Formula & Case & Functional & Remark & ⁶⁷Zn quadrupolar coupling constant C_Q [MHz] \\
\hline
amorphous InGaZnO4 & Zn atom (bonded to 4 O; 2.72 Å from the defect) at an O vacancy holding one H (charge -1; as H on metal; the missing O was bonded to 1 In, 1 Ga and 1 Zn; nearest metals Ga at 1.8 Å, Zn at 2.1 Å, In at 2.6 Å, Zn at 2.7 Å and Zn at 3.3 Å) & LAK on r2SCAN geometries & such values missed their lab check; a learned potential made the glass; it may ionize in a larger cell; metals trap two of the electrons, and in HSE06 such forms are almost never as stable as charge +1; includes a lasting rearrangement of the glass; the sign means little, as η is near 1 & -19.2 \\